Computed values

compound & space group & functional & D_calc [g/cc] & formation energy with respect to competing phases [meV atom⁻¹] & E_coh [eV atom⁻¹] & density of states at the Fermi energy [per eV per atom] \\
\hline
MgNiCuSb & F-43m, No. 216 & r2SCAN meta-GGA & 7.30 & 272 & 3.26 & 0.20 \\